Computed values

[PET-OMat-S (machine-learned potential)] tetragonal Ag4BC (No. 123): cell volume per atom = 14.9 Å3/atom
[DSH] cubic TaRuSb (No. 216): theoretical energy gap = 1.16 eV
[HSE06 hybrid DFT] Cs2PbCl4Br2 (I4/mmm): theoretical energy gap = 2.18 eV
[vdW-DF-cx] LaPtSbO6 (P312): E_form = -1.84 eV per atom
[SOGGA11] tetragonal W2GaP (No. 99), on the lattice of W2SiP: lowest zone-centre optic mode frequency (negative when imaginary) = 121.9 cm-1
[GAM] NiAs-type AuSn: lowest zone-centre optic mode frequency (negative when imaginary) = 49.04 cm-1
[DFT-LDA] tetragonal Cs2SnCl3I (No. 107): harmonic mean of the directional hole effective masses = 0.234 mₑ, polycrystalline shear modulus in the Voigt-Reuss-Hill approximation = 5.93 GPa, Young's modulus (Voigt–Reuss–Hill average) = 16.20 GPa, elastic stiffness constant C11 = 48.95 GPa, elastic stiffness constant C12 = 8.34 GPa
[SevenNet-0 (machine-learned potential)] tetragonal Hf5Co3 (No. 123): cell volume per atom = 17.4 Å3/atom
[EAM (force field)] tetragonal Ta5Mo3 (No. 123): polycrystalline shear modulus in the Voigt-Reuss-Hill approximation = 80.99 GPa, Young's modulus (Voigt–Reuss–Hill average) = 215.2 GPa, elastic stiffness constant C11 = 289.5 GPa, elastic stiffness constant C12 = 168.8 GPa, elastic stiffness constant C13 = 166.2 GPa, elastic stiffness constant C33 = 304.8 GPa
[GFN1-xTB (tight binding)] hexagonal ordered Si0.5Sn0.5 (No. 186) (remark: without LO-TO splitting): ω_max(Γ) = 362 cm-1
[AM05] BaCuAgSnS3Se (P1): electron effective mass m* = 0.29 mₑ
[DFT (PBEsol)] tetragonal CaAu2Si2 (No. 139), on the lattice of CaAu2Ge2: lowest zone-centre optic mode frequency (negative when imaginary) = 36.48 cm-1